{"formula": "monoclinic ordered Zr0.25Ti0.75Si0.875Ge0.125", "sg": "Cm", "case": "neutral Va_Ti center (site 5 of 5), 32 atoms per supercell", "xc": "r2SCAN", "density of states within about 0.4 eV of the Fermi level [states/eV per atom]": 0.442}